- Ni3Te (I4/mmm): DFT (r2SCAN) (remark: the magnetic order is undecided) net spin moment 0.00 μ_B/atom
- FeIr2Ga2Al (P4/nmm): DFT (r2SCAN) (remark: the magnetic order is undecided) net spin moment 0.44 μ_B/atom
- SrSn2Bi (R-3m): DFT (r2SCAN) net spin moment 0.00 μ_B/atom
- ScZr2Ta3C6 (C2/m): DFT (r2SCAN) net spin moment 0.00 μ_B/atom
- LiCdInI4 (Pnma): DFT (r2SCAN) net spin moment 0.00 μ_B/atom
- BaCrP (P4/nmm): r2SCAN+rVV10 net spin moment 0.00 μ_B/atom
- ZrCu2As2 (P63/mmc): r2SCAN+rVV10 net spin moment 0.00 μ_B/atom
- LiNi4Co4Ga3O16 (C2): DFT (r2SCAN) (remark: the magnetic order is undecided) net spin moment 0.21 μ_B/atom
- Ca2Ru2Al2B (P4/mmm): DFT (r2SCAN) net spin moment 0.00 μ_B/atom
- Cu6Au3Be2Zn4 (C2/m): DFT (r2SCAN) net spin moment 0.00 μ_B/atom
- Y4RhSn4 (C2/m): DFT (r2SCAN) net spin moment 0.00 μ_B/atom
- MgIn2Te4 (P-42m): DFT (PBEsol) net spin moment 0.00 μ_B/atom